Crystal & Symmetry & Case & Theory & Remark & Result \\
\hline
missing O atom with N added, near the boundary of amorphous Al$_2$O$_3$ on amorphous InGaZnO$_4$ & - & in the amorphous Al$_2$O$_3$, 0.6 Å away from interface 1 & HSE06 hybrid DFT & one site in one model; this method missed its lab check & a$_{iso}$ (14N, atom with the most spin, q = +2) 35.5 MHz \\
amorphous In-Ga-Zn oxide (In:Ga:Zn = 2:2:1) & - & O atom (bonded to 1 In, 2 Ga and 1 Zn; 3.42 Å from the defect) at interstitial H (charge +1; as a hydroxyl; nearest metals Ga at 2.2 Å, Ga at 2.5 Å, Ga at 2.7 Å, In at 2.8 Å and Ga at 3.3 Å) & r2SCAN meta-GGA & such values missed their lab check; a learned potential made the glass & ¹⁷O quadrupole coupling constant (C_Q) 4.82 MHz; electric-field-gradient (EFG) asymmetry η 0.64 \\
tetragonal (P42/nmc) HfO2 with Ba on 3.12% of the cation sites and compensating vacancies on 1.56% of the O sites & - & clamped to the polar phase's (111) plane at -2% biaxial strain, in its own lowest orientation, one quasi-random Hf31BaO63 cell & HSE06 on r2SCAN+rVV10 geometries & not checked against measurements; the tetragonal cell is distorted, and is tetragonal only on average & HOMO offset relative to the polar Pca2_1 film, with levels aligned at the anions 0.06 eV; ΔE$_C$ relative to the polar Pca21 film (aligned at the anions) 0.37 eV \\
OH-terminated α-Al$_2$O$_3$(0001) with a bridging-OH coverage of 15.3 per nm² & - & reaction O-H* + O-AlMeCl* → (O)2AlCl* + CH4 (later ligand exchange; following O-H* + AlMe2Cl → O-AlMeCl* + CH4; the grafted Al is bonded to one O and two OH of the surface), surface cell area 1.37 nm² & HSE06-D3(BJ)//r2SCAN+rVV10 & not checked against measurements & reaction energy including product desorption -1.26 eV; reaction energy to the adsorbed products, before desorption -1.47 eV; ΔE$_{des}$ of the gaseous product 0.22 eV \\
surface reaction of acac ligands with adsorbed CH$_3$OH to adsorbed Hacac and CH$_3$O on Mo(110) & - & Hacac: acetylacetone (enol), acac: acetylacetonate & harmonic transition-state theory on optB88-vdW//rev-vdW-DF2 & the same calculation in rev-vdW-DF2 missed its lab check on barriers & base-10 logarithm of the per-site reverse rate constant in s⁻¹ at 300 °C and unit coverages 10.0 \\
dried amorphous SiO$_2$ surface with strained, exposed Si and a free OH density of 1.4 nm⁻² & - & C atom (bonded to 3 C) of intact adsorbed benzaldehyde, θ = 0.69 nm⁻² & PBEsol ΔSCF on r2SCAN+rVV10 geometries & not checked against measurements; one small patch, and a learned potential made the glass; the surface is metastable, as it has a lower form; at best metastable, as a reacted form is lower & core-level C 1s binding-energy shift (relative to C bonded to 3 C in gaseous benzaldehyde) 0.73 eV \\
dissociation of InCl$_2$(NH$_2$) into InCl(NH$_2$) and Cl in the gas phase & - & - & r2SCAN-D4//ωB97X-D3(BJ) & not checked against measurements & dissociation energy at 0 K 3.76 eV \\
wurtzite AlN with Sc on 33.3% of the cation sites & - & (0001) film at +3% biaxial strain, one quasi-random Al32Sc16N48 cell, lowest unconstrained path found for polarization reversal in 48 formula units & r2SCAN+rVV10 & - & volume per cation site (TS) 22.96 Å3; transition-state c/a ratio 1.398; calculated band-gap energy (at the transition state) 2.43 eV \\
reaction of the HF$_2$⁻ anion with Si(NH$_2$)$_3$–N(CH$_3$)$_2$ (model compound for SiCN) that cleaves the Si–N linkage in water & - & microsolvated by 3 extra waters, 1 mol/L etchant, associative route & r2SCAN-D4/SMD//B3LYP-D4 & this method missed its lab check; the change with temperature is unreliable; ωB97M-V's Si-N barriers are far below those from measured etch rates & log₁₀(k$_{TST}$/s⁻¹) per bond (80 °C, [etchant] = 1 M) 8.8 \\
gaseous ZrOBr & - & name: bromooxozirconium & ωB97M-V//ωB97X-D3(BJ) & spin-contaminated & Zr 5s character of the excess-electron orbital in the relaxed anion 54 %; Zr 4d character of the excess-electron orbital in the relaxed anion 39 %; fraction of the excess-electron orbital not spanned by the occupied free-atom shells at the anion equilibrium geometry 6 %; root-mean-square radius of the excess electron's orbital at the optimized anion geometry 2.0 Å \\
a-In–Ga–Zn–O with cation ratio In:Ga:Zn = 2:3:1 & - & O atom (neighbours Ga at 1.92 Å (which has 5 O), In at 2.10 Å (3 O), In at 2.25 Å (5 O); 2.56 Å from the defect) at an O vacancy (charge +1; the missing O was bonded to 3 In; nearest metals In at 1.7 Å, In at 2.2 Å, In at 2.3 Å, Ga at 3.1 Å and Zn at 3.4 Å) & LAK on r2SCAN geometries & a learned potential made the glass; this form is never the stable one in HSE06 & s-channel spin population in the atom's projector augmented-wave sphere 0.008 electrons; α minus β p-electron population in the atom's PAW sphere 0.096 electrons \\
Mo adatom on bare TiC(100) & - & - & RPBE & the same calculation in r2SCAN+rVV10 missed its lab check on metal adatoms & energy of adsorption from the free atom (negative for stable adsorption) -3.107 eV \\
Cu & Fm-3m, cubic & substitutional W (WCu) & r2SCAN meta-GGA & not checked against measurements & W defect formation energy (reference: elemental bulk W) 2.23 eV \\
gas-phase reaction GaMe2(OPh) → GaMe2 + OPh & - & - & a collision-limit estimate on PBE0-D3(BJ) & not checked against measurements & log₁₀ of the upper-bound high-pressure-limit rate coefficient in s⁻¹ at 200 °C -17.2; log₁₀ of the upper-bound high-pressure-limit rate coefficient in s⁻¹ at 300 °C -10.8; log₁₀ of the upper-bound high-pressure-limit rate coefficient in s⁻¹ at 400 °C -6.4 \\
CaF$_2$ & Fm-3m, cubic & fluorite structure, (111)[11-2] shear, other stress components relaxed & DFT (PBEsol) & the same calculation in r2SCAN missed its lab check; in r2SCAN an instability sets in before the peak & ideal shear strength (ISS) taken as the first peak in true stress 8.73 GPa \\
rupture of the Si–O bond of the HSQ model compound SiH$_3$–OSiH$_3$ by the HF$_2$⁻ anion in aqueous media & - & microsolvated by 3 extra waters, 1 mol/L etchant, associative route & DLPNO-CCSD(T)/CBS//B3LYP-D4 plus ωB97M-V/SMD solvation & this method missed its lab check & Gibbs free energy of association of the separated reactants into the reactant complex at 25 °C 36.6 kJ mol⁻¹; Gibbs free energy of the first transition state (Si-F bond formation and 2 H transfers) relative to the separated reactants at 25 °C 69.9 kJ mol⁻¹; free energy of the adduct intermediate relative to the isolated reactants at 25 °C 36.4 kJ mol⁻¹; relative Gibbs energy of TS2 at 25 °C (Si-O cleavage and 2 H transfers, separated reactants set to zero) 53.9 kJ mol⁻¹; ΔG of the product complex vs. separated reactants (25 °C) 9.7 kJ mol⁻¹ \\
amorphous Ga-Zn oxide (Ga:Zn = 2:1) & - & O atom (bonded to 3 Ga at 1.83 to 1.98 Å) (the higher in coupling of 2 such), defect-free, quenched sample 2 & LAK on r2SCAN geometries & such values missed their lab check; a learned potential made the glass & ¹⁷O quadrupole coupling constant (C_Q) 5.34 MHz \\
HfO$_2$ with the monoclinic P21/c crystal structure & - & film constrained in plane to the (011) net of the polar phase, biaxially strained by +2%, in its own energetically favored orientation & DFT (PBEsol) & not checked against measurements & mean static dielectric constant at fixed strain 19.9; static permittivity normal to the film (at fixed strain, with its long axis at about 45° to the film's normal, its twofold axis in the film's plane and the normal within its obtuse angle) 21.4; mean high-frequency relative permittivity 5.19; lowest principal clamped static permittivity ε^S 17.2; intermediate principal component of the static permittivity tensor (clamped) 20.9; maximum principal value of the clamped static dielectric tensor (constant strain) 21.7 \\
Fd-3m Ge_(1−x)In_x with x = 0.463% (2.0×10²⁰ substitutional In atoms per cm³) & - & neutral dopants in a periodic supercell, undoped r2SCAN lattice parameters, without SOC, CBM taken at L & r2SCAN meta-GGA & not checked against measurements & hole Fermi energy E$_v$ − E$_F$ of the undoped host at equal hole density in the rigid-band approximation 0.153 eV; Fermi-level density of states N(E$_F$) for the same number of holes in rigid host bands 2.1e+21 per eV per cm³ \\
dissociation of gaseous SnH$_2$(SiH$_3$) into SnH$_2$ and SiH$_3$ & - & - & PBE0-D3(BJ)//ωB97X-D3(BJ) & not checked against measurements & dissociation energy at 0 K 1.80 eV \\
a-In–Ga–Zn–O with cation ratio In:Ga:Zn = 1:1:2 & - & Ga atom (bonded to 4 O at 1.80 to 1.89 Å), no defects, quench #3 & HSE06 on r2SCAN geometries & such values missed their lab check; a learned potential made the glass & C_Q(⁷¹Ga) 17.1 MHz \\
wurtzite CdS & P6$_3$mc, hexagonal & Sn on the S site (SnS) & r2SCAN+rVV10 & the spin is unsure & number of unpaired spins in charge state +2 0.0; number of unpaired spins in charge state +1 3; number of unpaired spins in charge state 0 2; number of unpaired spins in charge state -1 1 \\
aqueous species Zn(C$_3$H$_4$N$_2$)(H$_2$O)$_5$²⁺ & - & octahedral, singlet, ligand bound by 1 ring N, protonated at ring N; ligand, in any protonation state: imidazole & ωB97M-V/SMD//B3LYP-D4 with no outer waters & - & HOMO level -9.369 eV; ε$_{LUMO}$ (orbital may be diffuse) 0.349 eV; gas-to-solution transfer energy (continuum solvent model) -833.8 kJ mol⁻¹; dipole moment μ about the centre of mass 6.66 D \\
bare W(110) & - & reaction Ru(chd)(CO)3 → C9H7O3Ru* + H* (by C-H scission; Ru(chd)(CO)3 = tricarbonyl(1,3-cyclohexadiene)ruthenium), 1.13 nm² cell, gas at 10 Pa & transition-state theory on optB88-vdW//r2SCAN+rVV10 & r2SCAN+rVV10 missed its lab check on sticking probabilities; assumes that the H is carried off; with estimated vibrations & log10 of the site-normalised net rate (s⁻¹) at 150 °C, parallel reactions not considered -5.1; log10 of the site-normalised net rate (s⁻¹) at 250 °C, parallel reactions not considered -1.6; log10 of the site-normalised net rate (s⁻¹) at 350 °C, parallel reactions not considered 0.7; log10 of the site-normalised net rate (s⁻¹) at 450 °C, parallel reactions not considered 2.5 \\